crystal & symmetry & method & result \\
\hline
RbPb2Br5 & I4/mcm & r2SCAN+rVV10 & density 5.88 g/cm³; energy above competing phases -22 meV/atom; cohesive energy 3.13 eV/atom \\
(101) BaAl$_4$ surface & I4/mmm, No. 139 & DFT (PBE) & surface energy 0.82 J/m2 \\
TlGaF$_6$ & R-3, No. 148 & DFT (r2SCAN) & mean electron mass 0.59 m_e \\
Hf$_2$Bi & P4/nmm, No. 129 & r2SCAN+rVV10 & net moment 0.00 μB/atom \\